[LDA] HfW3N4 (Cmmm): density of states within about 0.2 eV of the Fermi energy = 0.479 states/eV per atom
[PBE] RuRh (C2), at 8 GPa: density of states within about 0.2 eV of the Fermi energy = 0.927 states/eV per atom
[WC] GdO2 (Fm-3m), at 4 GPa: density of states within about 0.2 eV of the Fermi energy = 0.705 states/eV per atom, mean Fermi velocity ⟨v_F⟩ = 2.489 10⁵ m/s, spin polarization P close to the Fermi level = 99.99 %, maximum site-projected spin moment = 6.722 μ_B
[WC] hexagonal close-packed ruthenium, at 6 GPa: density of states within about 0.2 eV of the Fermi energy = 0.762 states/eV per atom, mean Fermi velocity ⟨v_F⟩ = 7.061 10⁵ m/s
[PBE] WCrTe4 (P-6m2): density of states within about 0.2 eV of the Fermi energy = 0.372 states/eV per atom, spin polarization P close to the Fermi level = 79.38 %, maximum site-projected spin moment = 2.828 μ_B
[WC] Zn4As2S (P4/mmm) (remark: doubtful): density of states within about 0.2 eV of the Fermi energy = 0.318 states/eV per atom
[PBE] B2NSb (P-6m2), on the lattice of B2NAs: density of states within about 0.2 eV of the Fermi energy = 0.085 states/eV per atom
[PBE] ordered W0.25Mo0.75N (P2/m): density of states within about 0.2 eV of the Fermi energy = 0.446 states/eV per atom
[AM05] SbO (Pm-3m) (remark: doubtful): density of states within about 0.2 eV of the Fermi energy = 0.226 states/eV per atom
[PBEsol] Ir2NiCuAl4 (Cmmm), +1.2% uniaxial strain along [010]: density of states within about 0.2 eV of the Fermi energy = 0.318 states/eV per atom, ΔE vs. the undeformed cell = 0.756 meV/atom, σ_uniaxial (tensile > 0) = 1.405 GPa
[BLYP] CrMnTe2 (R3m): density of states within about 0.2 eV of the Fermi energy = 0.513 states/eV per atom, mean Fermi velocity ⟨v_F⟩ = 3.384 10⁵ m/s, maximum site-projected spin moment = 4.659 μ_B
[LDA] Ti2Ni (I4/mcm), on the lattice of Zr2Ni: density of states within about 0.2 eV of the Fermi energy = 2.017 states/eV per atom